crystal	system	theory	remark	result
perovskite SrTiO3 with 5 Ca for Sr in 8 formula units	one quasi-random cell, stress-free, space group Pm, pseudocubic axes a ≤ b ≤ c	GGA-PBEsol	not checked against measurements; the perovskite cell's tilts and polarity may come from its cation order	average cation–anion–cation bond angle between linked octahedra 158.5 deg; maximum lattice angle deviation from 90° 0.4 deg
CdZrO3 perovskite	stress-free R3c crystal, a ≤ b ≤ c along the pseudocubic cell edges	r2SCAN+rVV10	not checked against measurements	average cation–anion–cation bond angle between linked octahedra 144.0 deg; maximum lattice angle deviation from 90° 2.3 deg
CaZrO3 perovskite	Pnma (No. 62), unstressed, pseudo-cubic axes ordered a ≤ b ≤ c	DFT-LDA	not checked against measurements	average cation–anion–cation bond angle between linked octahedra 144.0 deg; maximum lattice angle deviation from 90° 2.1 deg
La/Ga co-doped CaTiO3 perovskite (4 La replacing Ca and 4 Ga replacing Ti per 8 f.u.)	single stress-free SQS cell, P1, axes a_pc ≤ b_pc ≤ c_pc	r2SCAN+rVV10	not checked against measurements; the perovskite cell's tilts and polarity may come from its cation order	average cation–anion–cation bond angle between linked octahedra 157.3 deg; maximum lattice angle deviation from 90° 0.4 deg
KTaO3 perovskite	stress-free, space group Pm-3m, pseudocubic axes a ≤ b ≤ c	GGA-PBEsol	not checked against measurements	average cation–anion–cation bond angle between linked octahedra 180.0 deg
perovskite NaTaO3	stress-free, space group Pnma, pseudocubic axes a ≤ b ≤ c	DFT-LDA	not checked against measurements	average cation–anion–cation bond angle between linked octahedra 154.9 deg; maximum lattice angle deviation from 90° 0.9 deg
DyAlO3 perovskite	Pnma (No. 62), unstressed, pseudo-cubic axes ordered a ≤ b ≤ c	GGA-PBEsol	not checked against measurements	average cation–anion–cation bond angle between linked octahedra 151.5 deg; maximum lattice angle deviation from 90° 1.8 deg
perovskite CaTiO3 with 2 Y for Ca and 2 Al for Ti in 8 formula units	one quasi-random cell, stress-free, space group P1, pseudocubic axes a ≤ b ≤ c	r2SCAN+rVV10	not checked against measurements; the perovskite cell's tilts and polarity may come from its cation order	average cation–anion–cation bond angle between linked octahedra 153.6 deg; maximum lattice angle deviation from 90° 1.1 deg
Ca-alloyed SrTiO3 perovskite with 4 Ca on the Sr sublattice per 8 formula units	(001)-oriented film, +2% biaxial epitaxial strain, one SQS supercell, Pm symmetry, a_pc ≤ b_pc	DFT-LDA	not checked against measurements; the perovskite cell's tilts and polarity may come from its cation order; for one orientation of the dopants	average cation–anion–cation bond angle between linked octahedra 159.5 deg
Ruddlesden-Popper Ca3Hf2O7	stress-free, space group Cmc21, the ideal Ruddlesden-Popper cell's axes a ≤ b	GGA-PBEsol	not checked against measurements	average cation–anion–cation bond angle between linked octahedra 146.6 deg; maximum lattice angle deviation from 90° 1.6 deg
RP-type layered perovskite Ba2HfO4	I4/mmm space group, no applied stress, a ≤ b in the frame of the ideal RP cell	DFT-LDA	not checked against measurements	average cation–anion–cation bond angle between linked octahedra 180.0 deg
perovskite NdInO3	stress-free, space group Pnma, pseudocubic axes a ≤ b ≤ c	DFT-LDA	not checked against measurements	average cation–anion–cation bond angle between linked octahedra 140.9 deg; maximum lattice angle deviation from 90° 3.3 deg